Simulation summary

Ru$_4$Sr$_7$O$_{19}$ in C2/m, #12
functional: r²SCAN
shear modulus: 52.5 GPa
Young's modulus: 136 GPa
Poisson ratio: 0.29
density: 5.70 g/cm³
hydrostatic bulk modulus: 108 GPa
universal anisotropy index: 0.25